Simulation summary

compound; system; method; remark; result
rutile (TiO2); complex formed by H at an interstitial site and an Al-on-Ti substitution, charge +1, spin 1/2, about C1 symmetry; DD-PBE0 on HSE06 geometries; -; "net spin on all the Al atoms -0.01 electrons; net spin on all the H atoms 0.00 electrons; net spin on all the O atoms 1.06 electrons; net spin on all the Ti atoms -0.05 electrons"
amorphous GeSe2; reaction Ge-Se + H2 → Ge-H + H-Se of one molecule with one Ge-Se bond, at one 2.4 Å bond picked for a low product, with the attacked Ge bonded to 4 Se, and the leaving Se to 2 Ge at an angle of 79° to the bond, in the product; r²SCAN+rVV10; a learned potential made the glass; "distance from the attacked Ge to the leaving Se 3.80 Å; distance from the attacked Ge to the molecule's attacking H 1.53 Å; distance from the molecule's attacking H to the transferred H 2.63 Å; distance from the leaving Se to the transferred H 1.48 Å"